Calculations on zirconium at the coincidence-lattice interface between Ru(0001) and the Ta-terminated (0001) face of WC-type TaN (solute at its lowest-energy site, one per 1.01 nm², with TaN strained 2.2% and 2.2% to fit a 16:13 surface-cell match at 13.9° rotation) with r²SCAN (remark: an idealized interface, with no sites tried inside the TaN) yield a distance from the Zr solute to the nearest Ru atom of 2.66 angstrom, a Bader charge of solute Zr of 1.60 e, a Hirshfeld magnetic moment of the Zr solute of 0.00 Bohr magnetons and a site volume of the Zr solute from Voronoi tessellation of 14.8 Å3.